1. hydroxylated m-HfO2(001) at a bridging OH coverage of 7.6 nm⁻², surface Hf atom (bonded to 5 O, and to F of the adsorbate; 1.3 Å below the adsorbate-free surface's top heavy atom) beside reacted NF3 (split into NO (with O from the slab, on O) and 3 × F (on Hf)), surface coverage 0.95 nm⁻²: PBEsol ΔSCF on r2SCAN+rVV10 geometries (remark: its lab check passed, but had no case like this; its calibration, in a metal, may not carry over; other products may be lower; less sure for a transition metal in a compound) Hf 4f7/2 binding energy (referenced to the vacuum level of the adsorbate-free surface, calibrated to one measured line) 21.05 eV